PET-OMat-S (machine-learned potential) run on IrNiCu (I4mm), at 5 GPa finished: volume = 12 Å³ per atom
HSE06 hybrid DFT run on ZnCd4S4Te (I-4) finished: volume = 26 Å³ per atom
r²SCAN+SOC run on Sr3Ca3Pt3Ag2Au (C2) finished: volume = 26 Å³ per atom
DFT (PBEsol) run on CuIn2 (Fm-3m) finished: volume = 20 Å³ per atom